Al$_6$PAs$_5$ in R3, no. 146 by r2SCAN -> computed lowest direct band-gap energy E$_{dir}$ 2.375 eV
Ti$_3$TaCoAl$_5$ in P4mm, no. 99 by PET-OMat-S (machine-learned potential) -> Voigt–Reuss–Hill shear modulus 74.71 GPa, Hill-averaged Young's modulus 186.8 GPa, elastic stiffness constant C$_{11}$ 229.1 GPa, elastic stiffness constant C$_{12}$ 53.98 GPa, elastic stiffness constant C$_{13}$ 97.24 GPa, elastic stiffness constant C$_{33}$ 168.7 GPa